Calculated properties

Compound; Space group; System; Functional; Young's modulus E in the linear elastic regime [GPa]
Ti2AlC; P63/mmc; MAX-phase structure, in tension along [2-1-10], other stresses relaxed; r2SCAN meta-GGA; 303
ZnS; P63mc; wurtzite structure, in tension along [10-10], other stresses relaxed; r2SCAN meta-GGA; 95